Calculated properties

Crystal, Space group, Case, Method, Remark, Formation enthalpy [eV]
Pd3S8, No. 148, "neutral hydrogen at an interstitial site, 33-atom supercell, S-rich conditions", AM05, doubtful: it includes the strain energy of another functional's geometry, 0.19
Pd9AgSn2, No. 123, "neutral carbon at an interstitial site, 24-atom cell, chemical potentials of the pure elements", r2SCAN+SOC, doubtful: it includes the strain energy of another functional's geometry, 1.37
Sc6PtSe2, No. 189, "neutral scandium vacancy (11-fold site), 27-atom cell, chemical potentials of the pure elements", PET-OMat-S (machine-learned potential), -, 0.81
Y4GeBiSe2, No. 10, "neutral selenium interstitial, 32-atom cell, chemical potentials of the pure elements", rev-vdW-DF2, doubtful: it includes the strain energy of another functional's geometry, 0.54